Calculated properties

Hf3GeO8 in P-1, interstitial Cu by r2SCAN, against HSE06's band edges -> E_C − E_D 1.57 eV, deepest defect level measured from the nearest band edge 2.25 eV, acceptor ionization energy 3.87 eV
K3SbO in P1, interstitial H by r2SCAN, against HSE06's band edges -> E_C − E_D 0.95 eV, acceptor ionization energy 0.64 eV, deepest defect level measured from the nearest band edge 0.64 eV, H⁺ interstitial formation energy at the valence band edge 0.29 eV
AlInO3 in P6_3/mmc, No. 194, H at an interstitial site by r2SCAN, against HSE06's band edges -> E_C − E_D 0.41 eV, acceptor ionization energy 3.64 eV, deepest defect level measured from the nearest band edge 0.41 eV, formation energy of H_i⁺ at the VBM relative to H2 gas -1.36 eV
BaGeN2 in Cmce, B on Ge's site by r2SCAN, against HSE06's band edges -> E_C − E_D 2.53 eV, acceptor ionization energy 1.37 eV, deepest defect level measured from the nearest band edge 1.37 eV